{"compound": "InKGe4Se6S4", "space_group": "C2221", "method": "r²SCAN+rVV10", "density [g/cm³]": 3.72, "energy above competing phases [meV/atom]": 8, "cohesive energy [eV/atom]": 3.54}